First-principles data

r2SCAN+rVV10//rev-vdW-DF2 gives the reaction Ru(C6H6)(chd)* → Ru(cyclo[CCHCHCHCHCH])(chd)* + H* on Ru(0001) precovered with 2.5 CN per nm² (1.59 nm² cell, chd: 1,3-cyclohexadiene) (remark: the same calculation in rev-vdW-DF2 missed its lab check on clean surfaces' barriers) a reaction barrier measured from the adsorbed reactant of 0.81 eV and a reverse barrier height, Eb,rev, from products at infinite separation on the surface of 3.70 eV.

r2SCAN+rVV10//rev-vdW-DF2 predicts that the reaction Mo(CH2CCH2)Cp(CO)2* → MoCp(CO)2* + CH2CCH2* on Mo(111) (remark: the same calculation in rev-vdW-DF2 missed its lab check) has a reaction barrier measured from the adsorbed reactant of 0.66 eV.

RPBE//rev-vdW-DF2 gives the reaction CCHCHCHCCHCHC* → CHCHCHC* + CCHCHC* on Rh(111) precovered with 3.0 I per nm² (1.01 nm² cell) a reaction barrier measured from the adsorbed reactant of 0.92 eV, a reverse barrier height, Eb,rev, from products at infinite separation on the surface of 1.30 eV and a TS energy shift, covered minus clean surface, gas-referenced of 0.82 eV.